First-principles data

r2SCAN+rVV10 gives rhombohedral Sr4Se3S in No. 166 a shear modulus of 32.1 GPa, a Young's modulus of 78.8 GPa, a Poisson ratio of 0.23, a density of 4.35 g/cm³, a hydrostatic bulk modulus of 48.5 GPa and a universal anisotropy index of 0.65. r²SCAN gives tetragonal MgNa2GeS4 in No. 82 an electrons per atom (filled shells, Ge 4s) of 1.2, a band centre from the valence band top (filled shells, Ge 4s) of -9.39 eV, an electrons per atom (filled shells, Ge 4p) of 2.2, an electrons per atom (filled shells, S 3p) of 5.0 and a band centre from the valence band top (filled shells, S 3p) of -1.36 eV.